Relaxed structures from a DFT study of randomly placed Ga atoms on W sites in W (Im-3m); 12.0 per 100 lattice sites

They can include metastable forms, forms that only their symmetry keeps from distorting, and reference structures, such as a clean host or a free molecule. Many lattices were held, and may come from another functional. Learned potentials proposed many of the starting structures, and made any amorphous part.

A periodic cell (24 Ga and 176 W atoms), relaxed in PBEsol with the lattice free:
200
Lattice="-3.1307 -6.2673 -12.5625 3.1343 -12.5329 6.2796 -14.099 -1.5639 4.7123" pbc="T T T"
W -3.137 -6.265 -12.543
W -4.7 -7.825 -11.029
W -6.269 -9.398 -9.411
W -3.146 -9.41 -9.43
W -6.278 -6.262 -9.424
W -3.169 -6.262 -9.401
Ga -1.563 -14.129 -7.853
W -1.582 -10.963 -7.876
W -4.668 -7.852 -7.867
W -10.991 -7.83 -7.865
W -7.81 -7.813 -7.866
W -4.705 -4.707 -7.86
W -7.795 -10.966 -7.838
W -4.698 -10.994 -7.843
W -14.086 -7.852 -7.844
Ga -1.592 -7.837 -7.84
W -6.321 -15.684 -6.263
W -3.135 -15.677 -6.265
W -9.438 -12.544 -6.309
W -6.29 -12.513 -6.268
W -3.143 -12.516 -6.261
W -15.655 -9.364 -6.254
W -12.492 -9.441 -6.277
Ga -9.413 -9.419 -6.298
W -6.301 -9.394 -6.275
W -3.161 -9.407 -6.268
W -12.567 -6.288 -6.292
W -9.415 -6.3 -6.279
W -6.269 -6.265 -6.284
Ga -12.545 -12.537 -6.235
W -3.129 -6.229 -6.234
W -1.586 -14.113 -4.766
W -7.828 -17.234 -4.716
W -4.683 -17.231 -4.714
W -1.533 -17.232 -4.709
W -14.088 -14.115 -4.669
W -10.944 -14.1 -4.683
W -7.814 -14.083 -4.693
W -4.703 -14.099 -4.739
W -14.106 -10.953 -4.695
W -10.955 -10.969 -4.669
W -7.821 -10.983 -4.689
W -4.695 -10.969 -4.71
W -1.583 -10.975 -4.73
W -1.52 -7.88 -4.731
W -14.062 -7.835 -4.682
W -10.979 -7.83 -4.699
W -7.828 -7.828 -4.691
W -4.704 -7.845 -4.736
W -7.819 -4.72 -4.727
W -4.712 -4.689 -4.731
W -1.545 -4.681 -4.746
W -9.434 -18.776 -3.17
W -6.285 -18.814 -3.157
W -12.503 -15.728 -3.153
W -12.509 -12.541 -3.192
W -9.398 -9.397 -3.168
W -15.683 -6.27 -3.198
Ga -3.099 -6.276 -3.169
W -3.163 -3.185 -3.15
Ga -9.396 -15.668 -3.085
W -6.299 -15.673 -3.124
W -3.147 -15.661 -3.139
W -0.031 -15.595 -3.123
W -9.387 -12.563 -3.137
W -6.249 -12.534 -3.136
W -3.104 -12.519 -3.126
Ga 0.025 -12.534 -3.15
W -0.013 -9.46 -3.127
W -12.535 -9.414 -3.122
W -6.261 -9.39 -3.129
W -3.127 -9.367 -3.142
W -12.521 -6.257 -3.14
W -9.373 -6.244 -3.123
W -6.231 -6.248 -3.132
W -6.298 -3.108 -3.138
W -7.819 -17.257 -1.555
W -4.702 -17.227 -1.577
Ga -14.046 -14.078 -1.599
W -4.7 -14.096 -1.589
W -1.594 -14.115 -1.574
W -14.113 -11.021 -1.578
W -10.948 -10.974 -1.573
W -7.825 -10.958 -1.561
W -4.69 -10.967 -1.577
W -1.577 -10.951 -1.585
Ga -14.095 -7.797 -1.589
W -10.965 -7.828 -1.583
W -7.836 -7.825 -1.567
W -4.699 -7.843 -1.577
W -1.48 -7.847 -1.559
W -14.099 -4.701 -1.572
W -10.981 -4.717 -1.556
W -7.816 -4.722 -1.561
W -4.714 -4.684 -1.572
W -1.516 -4.65 -1.57
Ga -1.596 -1.574 -1.572
W -14.094 -17.223 -1.542
W -10.961 -17.249 -1.527
W -11.021 -14.087 -1.546
W -7.813 -14.076 -1.545
W -12.51 -15.704 -0.003
W -9.391 -15.667 -0.029
W -6.254 -15.676 0.028
W -3.127 -15.664 -0.004
W 0.002 -15.623 -0.005
W -12.491 -12.467 -0.008
W -9.392 -12.527 0.007
W -6.252 -12.526 0.01
W -3.112 -12.517 0.031
Ga 0.033 -12.528 0.018
W 0.004 -9.461 0.012
Ga -12.563 -9.445 -0.026
W -9.405 -9.402 -0.021
W -6.266 -9.397 0.012
W -3.122 -9.365 -0.014
W -12.516 -6.26 0.017
W -6.232 -6.269 0.027
Ga -3.099 -6.262 0.025
W -0.053 -6.265 0.002
W -3.149 -3.176 0.018
W 0.017 -3.151 0.019
W -9.393 -3.1 -0.032
W -6.271 -3.129 0.002
Ga -12.534 -18.798 0.054
W -9.379 -6.26 0.054
W -4.706 -14.096 1.529
W -4.714 -10.951 1.548
W -11.025 -7.862 1.522
W -7.818 -7.864 1.544
W -7.829 -4.667 1.546
W -7.844 -17.251 1.554
W -10.95 -17.209 1.593
W -11.01 -14.106 1.571
W -7.863 -14.074 1.558
W -1.556 -14.12 1.565
W 1.587 -14.116 1.607
W -10.929 -10.983 1.589
W -7.823 -10.962 1.577
W -1.561 -10.935 1.557
W -4.688 -7.868 1.566
W -14.159 -7.812 1.551
W -1.529 -7.839 1.611
W -14.087 -4.708 1.566
W -10.997 -4.678 1.551
W -4.701 -4.657 1.563
W -1.523 -4.676 1.6
W -7.82 -1.579 1.601
W -4.701 -1.556 1.572
W -12.492 -15.686 3.147
W -9.359 -15.655 3.126
Ga -6.272 -15.661 3.139
W -12.494 -12.491 3.128
W -9.381 -12.521 3.14
Ga -3.118 -12.533 3.144
W -0.052 -12.531 3.098
W -3.152 -9.453 3.119
W -0.007 -9.424 3.132
W -9.406 -9.342 3.12
Ga -9.478 -6.288 3.066
Ga -6.218 -6.271 3.128
W -3.182 -6.257 3.09
W -0.007 -6.259 3.124
W -12.57 -3.106 3.15
W -9.418 -3.15 3.13
W -6.232 -12.54 3.17
Ga -12.574 -9.397 3.163
W -6.273 -9.367 3.192
W -12.491 -6.274 3.156
W -6.269 -3.173 3.176
W -10.996 -14.094 4.704
W -7.888 -14.096 4.701
W -4.662 -14.125 4.724
W -1.502 -14.101 4.732
Ga -10.913 -10.954 4.75
W 1.609 -10.96 4.715
W -7.885 -10.946 4.677
W -4.695 -10.948 4.692
W -1.533 -10.922 4.718
W -11.001 -7.866 4.745
W -7.882 -7.775 4.658
W -4.616 -7.821 4.723
Ga -1.626 -7.84 4.701
W -7.886 -4.75 4.668
W -10.978 -4.677 4.721
Ga -6.269 -9.335 6.214
W -9.396 -15.656 6.273
Ga -6.266 -12.565 6.262
W -12.493 -12.51 6.312
W -9.334 -12.532 6.333
W -3.17 -12.536 6.259
W -0.031 -12.525 6.288
W -12.524 -9.378 6.308
W -9.335 -9.348 6.284
W -12.484 -6.252 6.288
W -10.987 -14.104 7.816
W -10.974 -10.95 7.802
W -7.809 -10.917 7.822
W -7.828 -14.134 7.863
Ga -9.4 -12.517 9.385

A periodic cell (24 Ga and 176 W atoms), relaxed in PBEsol with the lattice free:
200
Lattice="0.0014 -6.2681 -12.5502 -12.546 -6.2677 3.1386 -6.2769 12.5429 -6.2777" pbc="T T T"
Ga -7.843 4.696 -17.25
W -15.678 0.038 -15.692
W -12.557 0.011 -15.667
W -12.577 3.143 -15.699
W -6.227 3.114 -15.676
W -6.27 6.279 -15.659
W -9.425 3.119 -15.641
W -7.848 4.705 -14.187
W -10.983 -1.585 -14.143
W -7.862 -1.559 -14.108
W -4.695 -1.553 -14.103
W -17.299 -1.544 -14.137
W -14.114 -1.548 -14.135
W -17.269 1.564 -14.107
W -14.104 1.561 -14.099
W -10.99 1.562 -14.134
W -7.83 1.554 -14.129
W -4.715 1.564 -14.114
W -10.996 4.748 -14.125
W -4.712 4.717 -14.121
W -15.683 -6.245 -12.551
W -6.285 -3.165 -12.572
W -3.128 -3.137 -12.559
W -15.681 -0.022 -12.553
W -9.407 0.021 -12.559
W -6.276 -0.002 -12.557
W -3.155 -0.021 -12.564
W -15.675 3.144 -12.581
W -12.525 3.141 -12.565
Ga -9.412 3.149 -12.554
Ga -6.287 6.275 -12.551
W -12.539 -6.261 -12.544
Ga -15.674 -3.121 -12.547
W -12.585 -3.131 -12.547
W -9.434 -3.136 -12.519
W -12.548 0.001 -12.548
W -6.313 3.167 -12.546
W -9.365 6.207 -12.532
W -6.262 9.376 -12.54
W -4.655 -7.861 -10.961
W -14.122 -7.84 -10.96
W -11.002 -7.819 -10.979
W -10.988 -4.71 -10.995
W -7.865 -4.691 -10.976
W -1.57 -4.704 -10.984
W -10.987 -1.556 -11.014
W -7.85 -1.567 -10.991
W -4.701 -1.554 -10.983
W -7.81 1.548 -10.976
W -17.259 1.596 -10.992
W -14.127 1.578 -10.984
W -11 1.555 -10.968
W -4.66 1.565 -10.993
W -4.655 4.686 -10.969
W -7.861 7.864 -10.977
W -7.819 -7.832 -10.95
W -14.105 -4.717 -10.93
W -4.667 -4.685 -10.948
W -1.581 -1.558 -10.948
W -14.097 -1.55 -10.934
W -14.139 4.71 -10.946
W -11.001 4.713 -10.929
W -7.825 4.699 -10.949
W -6.296 -6.272 -9.467
W -15.722 -3.129 -9.47
W -12.559 3.12 -9.456
W -9.398 3.115 -9.46
W -12.516 -9.396 -9.409
Ga -9.409 -9.403 -9.378
W -12.531 -6.295 -9.433
W -9.416 -6.272 -9.398
W -3.133 -6.275 -9.425
W -3.163 -3.152 -9.441
W -12.48 -3.132 -9.438
Ga -9.452 -3.126 -9.383
Ga -6.27 -3.125 -9.432
W -15.735 0.024 -9.434
W -12.541 0.021 -9.432
W -9.421 -0.03 -9.419
W -6.296 0 -9.431
W -3.184 -0.002 -9.402
W -15.696 3.14 -9.437
W -6.277 3.129 -9.404
W -3.166 3.139 -9.393
W -12.545 6.326 -9.446
W -9.39 6.291 -9.413
W -6.269 6.275 -9.441
W -6.3 9.415 -9.417
Ga -14.123 -4.717 -7.851
W -1.611 -4.642 -7.853
Ga -14.125 -1.542 -7.863
W -14.119 1.589 -7.851
W -4.689 1.578 -7.874
Ga -10.985 4.684 -7.91
W -7.855 4.7 -7.852
W -7.82 7.856 -7.855
W -10.999 -7.818 -7.821
W -7.826 -7.816 -7.806
Ga -4.658 -4.766 -7.815
W -11.021 -4.715 -7.822
W -7.822 -4.718 -7.843
Ga -1.54 -1.564 -7.839
W -11.029 -1.532 -7.837
W -7.832 -1.544 -7.838
Ga -4.726 -1.535 -7.801
W -17.24 1.592 -7.828
W -10.981 1.603 -7.845
W -7.844 1.578 -7.841
W -17.217 4.717 -7.842
Ga -14.149 4.728 -7.845
W -4.711 4.708 -7.849
W -10.953 7.785 -7.836
W -12.539 -9.417 -6.291
W -12.52 -6.262 -6.269
W -9.39 -6.259 -6.269
W -6.274 -6.271 -6.291
W -12.531 -3.122 -6.26
W -9.398 -3.126 -6.323
W -3.15 -3.126 -6.264
W -15.69 0.022 -6.261
W -12.514 0.02 -6.269
W -9.376 0.012 -6.287
Ga -6.296 0.05 -6.265
W -12.552 3.131 -6.278
W -9.385 3.135 -6.292
W -6.251 3.119 -6.255
W -15.714 3.153 -6.252
W -3.122 3.151 -6.273
W -15.696 6.343 -6.26
W -12.538 6.324 -6.253
Ga -9.372 6.29 -6.271
W -6.299 6.268 -6.288
W -9.432 9.376 -6.277
W -6.265 9.401 -6.289
W -6.288 -3.158 -6.25
W -3.145 0.048 -6.243
W -4.688 -4.72 -4.751
W -11.007 -7.83 -4.699
W -14.108 -4.725 -4.738
W -10.975 -4.692 -4.72
W -7.828 -4.7 -4.72
W -14.116 -1.568 -4.744
Ga -7.807 -1.568 -4.711
W -4.682 -1.564 -4.736
W -1.557 -1.555 -4.729
W -10.988 -1.526 -4.729
W -17.24 1.58 -4.706
W -14.118 1.575 -4.718
W -10.996 1.613 -4.706
W -7.894 1.563 -4.713
W -4.685 1.551 -4.734
W -1.575 1.579 -4.718
W -17.24 4.702 -4.712
W -14.083 4.696 -4.742
W -7.878 4.717 -4.716
W -4.685 4.714 -4.728
W -14.077 7.811 -4.697
W -10.981 7.819 -4.719
W -4.718 7.827 -4.723
W -7.835 7.884 -4.694
Ga -11.01 4.67 -4.648
Ga -9.438 -3.156 -3.163
W -12.556 0.009 -3.152
W -9.408 -0.019 -3.158
W -12.534 -6.246 -3.108
W -9.418 -6.219 -3.148
Ga -6.202 -3.18 -3.096
W -12.517 -3.13 -3.145
W -3.175 -3.127 -3.14
W -15.697 0.01 -3.139
W -6.263 0.012 -3.094
W -3.132 -0.005 -3.136
W -12.559 3.117 -3.111
W -9.373 3.126 -3.11
Ga -6.281 3.129 -3.148
W -3.167 3.144 -3.143
W -15.681 3.15 -3.108
W -6.271 6.229 -3.139
W -9.406 6.283 -3.143
W -11.012 -4.695 -1.564
W -7.832 -4.731 -1.558
W -14.088 -1.566 -1.579
W -7.89 -1.56 -1.614
W -4.678 -1.58 -1.569
W -1.559 -1.561 -1.56
Ga -10.993 -1.55 -1.56
W -10.977 1.532 -1.568
W -14.105 1.552 -1.569
W -7.887 1.56 -1.566
W -4.676 1.565 -1.571
W -1.577 1.57 -1.573
W -12.547 -6.265 0.001
Ga -9.377 -3.167 0.039
W -12.56 -3.135 0.012
W -6.3 -3.091 -0.03
W -9.367 -0.025 0.006
Ga -6.263 -0.004 0.004
W -3.184 -0.003 -0.013
W -11.007 -4.725 1.579
W -12.543 -6.248 3.124

A periodic cell (24 Ga and 176 W atoms), relaxed in PBEsol with the lattice free:
200
Lattice="0.0011 12.5449 6.274 0.0028 6.2732 -12.5498 -15.6842 -0.0025 0.0022" pbc="T T T"
Ga -7.858 7.823 -10.997
W -4.706 7.843 -10.956
W -1.556 7.843 -10.971
Ga -14.134 7.869 -10.984
W -10.954 7.827 -10.929
W -12.548 6.239 -9.436
W -9.401 6.265 -9.416
W -6.267 6.283 -9.401
W -3.13 6.275 -9.403
W -0.006 6.277 -9.417
W -12.552 9.437 -9.422
W -3.145 9.398 -9.425
W -0.017 9.431 -9.402
W -9.383 9.455 -9.418
W -12.509 12.544 -9.397
Ga -9.418 12.515 -9.417
Ga -6.266 9.431 -9.349
W -14.091 4.716 -7.859
W -1.58 4.728 -7.858
W -14.08 7.837 -7.883
W -10.974 10.921 -7.862
W -14.134 10.957 -7.855
W -4.714 14.07 -7.852
Ga -1.58 14.103 -7.852
W -10.974 4.703 -7.843
W -7.836 4.696 -7.836
W -4.708 4.716 -7.846
Ga -10.983 7.842 -7.849
W -7.891 7.825 -7.843
W -4.7 7.847 -7.818
W -1.551 7.86 -7.824
W -7.806 11.01 -7.79
Ga -4.67 11.03 -7.82
W -1.599 11.011 -7.845
W -14.119 14.101 -7.819
W -10.961 14.133 -7.816
Ga -7.808 14.127 -7.827
W -12.599 3.146 -6.258
W -9.408 3.142 -6.256
W -6.269 3.153 -6.277
W -15.674 6.242 -6.294
W -12.565 6.265 -6.272
W -9.396 6.258 -6.253
W -6.267 6.275 -6.269
W -3.142 6.26 -6.261
W -15.669 9.411 -6.289
W -12.559 9.44 -6.266
W -9.391 9.41 -6.251
W -6.273 9.397 -6.285
W -3.14 9.401 -6.268
W -15.673 12.517 -6.299
Ga -12.542 12.517 -6.318
W -9.428 12.507 -6.317
W -12.546 15.699 -6.31
W -9.396 15.705 -6.281
Ga -3.157 15.666 -6.261
W -0.026 15.706 -6.287
W -3.135 18.805 -6.255
W -6.273 12.543 -6.24
W -3.126 12.567 -6.217
W -6.229 15.7 -6.241
Ga -12.525 18.798 -6.248
W -14.098 4.716 -4.693
W -10.975 4.696 -4.703
W -7.842 4.716 -4.71
W -4.705 4.671 -4.708
W -1.562 4.73 -4.713
W -10.988 7.844 -4.741
W -7.837 7.845 -4.705
W -4.7 7.839 -4.689
W -14.145 7.852 -4.72
Ga -1.541 7.86 -4.72
W -1.57 10.932 -4.702
W -14.119 11.004 -4.697
W -10.962 10.988 -4.711
W -7.833 10.977 -4.686
W -4.703 10.968 -4.734
Ga -14.18 14.136 -4.686
Ga -10.926 14.121 -4.705
W -7.869 14.13 -4.737
W -4.705 14.106 -4.676
W -1.52 14.082 -4.705
W -14.125 17.205 -4.683
W -10.972 17.185 -4.696
W -1.574 17.25 -4.713
W -7.849 17.272 -4.695
W -4.722 17.263 -4.687
W 0.002 3.111 -3.169
W -6.268 6.253 -3.158
W -12.55 15.663 -3.159
W -3.141 15.686 -3.157
W -12.547 3.13 -3.14
W -9.425 3.134 -3.134
W -6.302 3.125 -3.091
W -3.122 3.175 -3.136
W -12.555 6.267 -3.136
W -9.412 6.266 -3.123
Ga -3.13 6.261 -3.139
W -0.007 6.254 -3.129
W -15.658 9.411 -3.117
W -12.542 9.389 -3.133
W -9.418 9.393 -3.14
W -6.289 9.413 -3.141
W -3.127 9.425 -3.099
W -12.568 12.506 -3.15
W -9.37 12.511 -3.142
W -0.029 12.533 -3.115
W -6.255 12.551 -3.127
W -3.141 12.55 -3.124
W -9.376 15.709 -3.124
W -6.266 15.682 -3.13
W -0.02 15.709 -3.088
W -7.867 1.525 -1.563
W -10.975 1.569 -1.575
W -4.663 1.569 -1.577
W -1.571 1.568 -1.557
W -14.117 4.709 -1.564
W -10.983 4.699 -1.571
W -7.854 4.711 -1.587
W -4.696 4.728 -1.571
W -1.562 4.694 -1.563
W -14.106 7.84 -1.571
W -10.971 7.848 -1.584
W -7.817 7.842 -1.564
Ga -4.728 7.849 -1.566
W -1.54 7.844 -1.579
W -14.105 10.975 -1.574
W -10.982 11.007 -1.569
W -7.849 10.974 -1.57
W -4.723 10.978 -1.587
W -1.556 10.988 -1.577
W -14.072 14.097 -1.603
W -7.878 14.107 -1.583
W -1.576 14.097 -1.579
W -14.137 1.575 -1.545
Ga -10.98 14.11 -1.535
W -4.72 14.12 -1.543
Ga -6.249 3.155 -0.052
W -6.275 0.023 -0.019
W -12.524 3.124 -0.032
W -9.382 3.138 -0.019
W -3.174 3.135 -0.003
W -0.038 3.156 -0.02
W -15.68 6.282 -0.004
W -12.545 6.267 0.01
W -9.413 6.265 0.033
W -6.264 6.256 -0.01
W -3.126 6.276 -0.022
W -12.553 9.401 -0.002
W -9.407 9.403 -0.006
W -6.273 9.408 0.018
Ga -3.117 9.422 0.008
W -0.01 9.429 0.034
W -12.566 12.523 0.031
W -9.398 12.521 0.022
W -6.287 12.541 0.01
W -3.125 12.508 -0.01
W -0.004 12.578 0.006
Ga -15.673 15.68 -0.012
W -3.081 15.683 -0.032
W -7.844 4.677 1.549
W -10.978 14.101 1.535
Ga -4.674 14.146 1.544
W -14.128 4.661 1.562
W -10.994 4.677 1.556
W -4.697 4.726 1.592
W -1.574 4.704 1.571
W -14.101 7.813 1.564
W -10.979 7.842 1.561
W -7.825 7.843 1.581
W -1.566 7.81 1.593
W -4.709 7.85 1.557
W -14.087 10.99 1.568
W -10.971 10.969 1.571
W -7.831 10.975 1.579
W -4.7 11.005 1.591
W -1.555 10.998 1.567
W -14.114 14.099 1.582
W -7.845 14.142 1.551
W -1.609 14.112 1.585
W -15.651 6.28 3.116
W -6.289 6.255 3.096
W -3.13 6.274 3.102
Ga -15.665 9.414 3.135
W -12.576 9.407 3.122
W -9.429 9.397 3.119
W -6.269 9.4 3.115
W -3.115 9.422 3.094
W -9.385 12.536 3.145
W 0 12.516 3.139
Ga -6.282 12.58 3.119
W -3.139 12.571 3.147
W -12.534 12.541 3.17
W -7.82 10.923 4.723
W -14.123 10.97 4.72
W -10.967 10.963 4.695
Ga -4.716 10.977 4.68
W -1.605 10.99 4.706
W -9.45 12.528 6.266
W -0.003 12.535 6.253
